| compound | symmetry | system | functional | result |
|---|---|---|---|---|
| Fe<sub>3</sub>Cu | Fm-3m | (331) slab | DFT (r2SCAN) | E<sub>surf</sub> 2.3 J/m² |
| ZnPtTeO<sub>6</sub> | P4<sub>2</sub>nm | - | hybrid DFT (HSE06) | average volume per atom 11 Å3/atom |